Task: estimate the r2SCAN meta-GGA result for Rh₅Ge₃ (Pbam).
Answer: hyperbolic bandwidth 0.00 eV, C* (CIE L*C*h) 3, lightness L* 80, a* 0.00, CIELAB yellow-blue coordinate b* 3 and smallest principal plasma frequency ħω_p 2.07 eV